Simulation summary

Task: estimate the ωB97M-V/SMD//B3LYP-D4 with no outer waters result for [Cu(C6H5O3)(H2O)] in aqueous solution (distorted T-shaped, singlet, ligand bound by 1 carbonyl O and 1 phenolic O; ligand, in any protonation state: maltolate).
Answer: Wiberg bond order between Cu and the ligand's phenolic O 0.23, Wiberg index for Cu bonding to the carbonyl O of the ligand 0.07 and Wiberg bond order between Cu and coordinated water 0.18